DFT results

When Mg on Cd's site in MgCd3O4 (Pmmm) (site 2t at 0.5 0.5 0.24, in the growth that favours it most) is calculated with r²SCAN with HSE06 band edges, the ΔHf (EF = E_VBM + Eg/2) is 0.12 eV. When O on N's site in Zr2ON2 (P1) (site 1a at 0.49 0.8 0.52, in the growth that favours it most) is calculated with r²SCAN with HSE06 band edges, the ΔHf (EF = E_VBM + Eg/2) is -0.76 eV. We ran r²SCAN with HSE06 band edges on lanthanum at the barium position in Ba2CaF6 (Immm) (at the chemical potential limit most favorable to the defect) (remark: further charges may be stable) and found that its ΔHf (EF = E_VBM + Eg/2) is -2.76 eV. We ran r²SCAN with HSE06 band edges on aluminum at the hafnium position in HfGe2O6 (C2/c) (at the chemical potential limit most favorable to the defect) and found that its ΔHf (EF = E_VBM + Eg/2) is 0.88 eV. When nickel at the niobium position in fergusonite LuNbO4 (C2/c) (at the chemical potential limit most favorable to the defect) is calculated with r²SCAN with HSE06 band edges (remark: further charges may be stable), the ΔHf (EF = E_VBM + Eg/2) is 1.60 eV. When interstitial aluminum in GaAl2P3 (Cc) (at the chemical potential limit most favorable to the defect) is calculated with r²SCAN with HSE06 band edges (remark: further charges may be stable), the ΔHf (EF = E_VBM + Eg/2) is 2.85 eV. When chlorine at the fluorine position in IrF3 (R-3c) (at the chemical potential limit most favorable to the defect) is calculated with r²SCAN with HSE06 band edges, the ΔHf (EF = E_VBM + Eg/2) is 0.70 eV. When interstitial tin in cubic BaSnO3 (Pm-3m) (at the chemical potential limit most favorable to the defect) is calculated with r²SCAN with HSE06 band edges (remark: further charges may be stable), the ΔHf (EF = E_VBM + Eg/2) is 3.39 eV. We ran r²SCAN with HSE06 band edges on interstitial fluorine in ThNF (R-3m) (at the chemical potential limit most favorable to the defect) and found that its ΔHf (EF = E_VBM + Eg/2) is 0.92 eV. We ran r²SCAN with HSE06 band edges on interstitial strontium in ordered Sr0.5Ca1.5Ge (Pmc21) (at the chemical potential limit most favorable to the defect) (remark: further charges may be stable) and found that its ΔHf (EF = E_VBM + Eg/2) is 2.15 eV. We ran r²SCAN with HSE06 band edges on sulfur at the fluorine position in K5Y2Si4O13F (P21/m) (at the chemical potential limit most favorable to the defect) and found that its ΔHf (EF = E_VBM + Eg/2) is 0.82 eV. We ran r²SCAN with HSE06 band edges on niobium at the titanium position in Tm2Ti2O7 (Fd-3m) (at the chemical potential limit most favorable to the defect) (remark: further charges may be stable) and found that its ΔHf (EF = E_VBM + Eg/2) is -0.61 eV. We ran r²SCAN with HSE06 band edges on silicon at the vanadium position in AlVO4 (I-4) (at the chemical potential limit most favorable to the defect) (remark: further charges may be stable) and found that its ΔHf (EF = E_VBM + Eg/2) is 1.57 eV. We ran r²SCAN with HSE06 band edges on fluorine at the oxygen position in AgInW2O8 (P2/c) (Wyckoff position 4g (0.37, 0.4, 0.45), chemical potential limit giving the lowest defect formation energy) (remark: further charges may be stable) and found that its ΔHf (EF = E_VBM + Eg/2) is 0.78 eV. When antisite magnesium on the cobalt sublattice in MgCoBO4 (Pnma) (at the chemical potential limit most favorable to the defect) is calculated with r²SCAN with HSE06 band edges (remark: further charges may be stable), the ΔHf (EF = E_VBM + Eg/2) is 0.74 eV. We ran r²SCAN with HSE06 band edges on Sn on Mg's site in Mg6SnO8 (Fm-3m) (in the growth that favours it most) (remark: further charges may be stable; The perfect crystal gains by a distortion that a defect or a carrier set off in another calculation, so it is probably unstable at 0 K, and these numbers are for the undistorted form) and found that its ΔHf (EF = E_VBM + Eg/2) is 0.69 eV.